Simulation summary

| crystal | system | method | remark | heaped or upright form energy, taken relative to the flat-lying form [eV] |
|---|---|---|---|---|
| Mn_n cluster (n = 2) on silylated α-cristobalite SiO₂(101) (OSiMe3 coverage 2.4 nm⁻², OH coverage 2.4 nm⁻²) | not reacted with the substrate | DFT (PBEsol) | the same calculation in r2SCAN+rVV10 missed its lab check; may include a change of the surface itself; an atom lies within the surface; rests on an intact structure that is metastable against reacting with the surface | -0.09 |
| a 6-atom W cluster on bare RuAl(110) | unreacted with the surface | RPBE | the same calculation in r2SCAN+rVV10 missed its lab check | -0.16 |
| supported Ru_4 cluster on surface-fluorinated α-Al₂O₃(0001) carrying 15.3 bridge-bonded F atoms/nm² | not reacted with the substrate | DFT (PBEsol) | the same calculation in r2SCAN+rVV10 missed its lab check; its magnetic state differs between methods | -0.10 |
| In_4 cluster on monolayer MoSe₂ | not reacted with the substrate | r2SCAN+rVV10 in VASP | this method missed its lab check | 0.72 |